At the r2SCAN level, the (0 1 0) Ti4TaRu surface (C2/m) (d_slab = 6.7 Å) shows a mean distance to the nearest neighbour of 2.583 Å, a distance between the film's outermost nuclei of 4.521 Å and a shortest distance between two atoms of 2.526 Å.
According to evGW@r2SCAN, Sr2CaP2O8 (R-3m) has a calculated band gap of 9.20 eV.